rev-vdW-DF2 run on adsorbed SiBrCl2 on Si-terminated tetragonal MoSi2(112) finished: d_min(Si_ads-Si_surf) = 2.34 Å, adsorbate Cl–Si bond length = 2.07 Å, adsorbate Si–Br bond length = 2.25 Å